Computed values

DFT (r2SCAN) gives Mg2CdIn [I4/mmm] an E_f of -0.11 eV per atom.
r2SCANh predicts that cubic BaNbO3 has an E_f of -3.11 eV per atom.
DFT (r2SCAN) predicts that Mo3Ir [Pm-3n] has an E_f of -0.10 eV per atom.
DFT (PBEsol) gives KNiP3 [I-4m2] an E_f of -0.18 eV per atom.
In experiments on K2MoCl6 (Fm-3m), the formation enthalpy is -1464 kJ/mol. r2SCAN+rVV10 gives potassium hexachloromolybdate(IV) [I4/mmm] an E_f of -1.75 eV per atom.
r2SCAN+rVV10 gives Hg2ZnTe2I2 [P1] an E_f of -0.34 eV per atom.
DFT (PBEsol) predicts that CaCuH3 [Pm-3m] has an E_f of -0.38 eV per atom.
r2SCAN+rVV10 predicts that RaPb2Bi2Sb2 [R-3m] has an E_f of -0.38 eV per atom.
DFT (PBEsol) gives Pd8Pt11Zn5 [P4/mmm] an E_f of -0.29 eV per atom.
DFT (r2SCAN) predicts that Y3Pd20Si6 [Fm-3m] has an E_f of -0.83 eV per atom.
DFT (PBEsol) gives YRu2RhB [P4/mmm] an E_f of -0.42 eV per atom.
DFT (PBEsol) predicts that Ru2TaGe [Fm-3m] has an E_f of -0.31 eV per atom.
r2SCAN+rVV10 gives Na2AgVSe4 [I-42m] (non-spin-polarized) an E_f of -0.82 eV per atom.
DFT (r2SCAN) predicts that Na4Li2Te5 [Imm2] has an E_f of -0.86 eV per atom.
Measurements on WO3 (P21/c) find a formation enthalpy of -201.45 kcal/mol (298 K, yellow form). DFT (r2SCAN) predicts that tungstia [P63] has an E_f of -2.25 eV per atom.
In experiments on K2TiCl6 (Fm-3m), the formation enthalpy is -1747 kJ/mol. r2SCAN+rVV10 predicts that vacancy-ordered double perovskite potassium hexachlorotitanate(IV) [Fm-3m] has an E_f of -2.15 eV per atom.
DFT (r2SCAN) gives ZrZnGa2 [P4/mmm] an E_f of -0.53 eV per atom.
r2SCAN+rVV10 predicts that Bi3InS6 [R3m] has an E_f of -0.50 eV per atom.
DFT (r2SCAN) predicts that AuScS2 [R-3m] has an E_f of -1.39 eV per atom.
DFT (PBE) predicts that SrSiP2 [I-42d] has an E_f of -0.71 eV per atom.
DFT (r2SCAN) gives NaLaCu2As2 [Pnnm] an E_f of -0.79 eV per atom.
hybrid DFT (HSE06) gives wurtzite boron antimonide an E_f of 0.30 eV per atom.
HSE06+D3 gives In3AsSe3 [R3m] an E_f of -0.51 eV per atom.
DFT (PBE) predicts that Ce2CoRh3 [R-3m] has an E_f of -0.59 eV per atom.
DFT (r2SCAN) predicts that Chevrel-phase YMo6S8 [R-3] has an E_f of -1.06 eV per atom.
DFT (r2SCAN) gives Cs3V5O14 [P31m] an E_f of -2.56 eV per atom.
r2SCAN+rVV10 predicts that Pb2TiO4 [Fmm2] has an E_f of -2.15 eV per atom.
DFT (r2SCAN) gives TiP-type HfAs an E_f of -1.15 eV per atom.
DFT (r2SCAN) predicts that Li6CaBr8 [Fm-3m] has an E_f of -1.83 eV per atom.
r2SCAN+rVV10 gives AlGeI4Br2 [I-42m] an E_f of -0.41 eV per atom.
r2SCAN+rVV10 predicts that Li3SeCl [R3m] has an E_f of -1.65 eV per atom.
DFT (r2SCAN) predicts that Li2AgGa [F-43m] has an E_f of -0.29 eV per atom.